Within DFT (PBEsol), Mn2CoGe (P4/mmm) is found to have a density of states within about 0.2 eV of the Fermi level of 0.835 states/eV per atom, a mean Fermi velocity of 2.227 10⁵ m/s, a spin polarisation near the Fermi level of -23.91 %, a shear modulus (Hill average) of 99.88 GPa, a Young's modulus (Hill average) of 257.6 GPa and an elastic constant C11 of 279.5 GPa.